DFT results

| Crystal | Case | Theory | Remark | Result |
|---|---|---|---|---|
| hydroxylated monoclinic HfO2(-111), with 2.3 terminal OH and 2.3 bridging OH per nm² | O atom (in C5H9O2; bonded to C, and to Hf of the surface; one of 2 alike) of reacted tBuCOOH (split into C5H9O2 (on Hf) and H (on O)), coverage 0.76 per nm² | HSE06 ΔSCF on r2SCAN+rVV10 geometries | not checked against measurements; other products may be lower | core-level O 1s binding-energy shift (relative to O bonded to C in gaseous tBuCOOH) -0.77 eV |
| gaseous MoOF2⁺ | cation of: difluorooxomolybdenum | ωB97M-V//ωB97X-D3(BJ) | - | ground-state 2S + 1 value 2 |
| the aqueous cleavage of the Ga-As bond of Ga(OH)2(H2O)-AsH2 (a cluster model of GaAs) by OH⁻ | 6 further explicit waters, etchant at 1 mol/L, hydrolysis | ωB97M-V/SMD//B3LYP-D4 | this method missed its lab check; the change with temperature is unreliable; rough, as its top isn't a saddle; the metal has fewer neighbors than in many solids, so may react far more easily than its film; the metal may hold too few waters; ωB97M-V's barriers on metals are below measured ones | overall free-energy barrier ΔG‡ (80 °C, largest climb from the reactants or any earlier minimum) 76.1 kJ/mol; log10 of the Eyring rate constant per bond (s⁻¹) at 80 °C and 1 M etchant 1.6 |
| O at the (11-22)[1-100] symmetric tilt grain boundary of hcp Ru | most stable site, solute coverage of 1 atom per 0.95 nm² | r2SCAN | - | smallest O-Ru spacing around the O solute 1.96 Å; Bader charge of the O solute -1.03 e; V_Voronoi of the O solute 9.9 Å³ |
| amorphous In-Ga-Zn-O (In:Ga:Zn = 1:3:2) | O atom (bonded to 1 In and 2 Ga at 1.86 to 2.24 Å), sample 7, generated by quenching, no defect introduced | LAK on r2SCAN geometries | such values missed their lab check; a learned potential made the glass | ¹⁷O QCC (C_Q) 5.87 MHz |
| melt-quenched amorphous InGaZnO₄ (quench rate 270 K/ps) | O atom (bonded to 2 In and 1 Ga; 3.25 Å from the defect) at an O vacancy (charge +2; the missing O was bonded to 3 In and 1 Ga; nearest metals In at 2.2 Å, In at 2.3 Å, Ga at 2.3 Å, In at 2.7 Å and In at 3.4 Å) | LAK on r2SCAN geometries | such values missed their lab check; a learned potential made the glass; the structure isn't a minimum in HSE06; the sign means little, as η is near 1 | ¹⁷O QCC (C_Q) 3.38 MHz |
| wurtzite AlN | aluminum vacancy (VAl), total magnetic moment 1 μB for q = -2 and 0 μB for q = -3, metastable configuration at q = -2 | r2SCAN | such values missed their lab check | PL band width W(0 K) for electron capture by the -2 state 0.54 eV; PL band width W(0 K) for hole capture by the -3 state 0.39 eV |
| α-cristobalite SiO2(101) with 4.9 single silanols per nm² | surface O atom (bonded to H and Si, and to Ru of the adsorbate; 0.3 Å below the adsorbate-free surface's top heavy atom) beside the adsorbed product of the step O-Ru(C5H5)* + H2 → O-RuH* + CpH (earlier: RuCp2 binds at O-H and loses Cp as CpH), coverage 0.61 per nm² | r2SCAN+rVV10 | the product may have lower forms | bond length d(O-H) 0.97 Å; bond length d(O-Si) 1.67 Å; d(O–Ru_ads) 2.19 Å |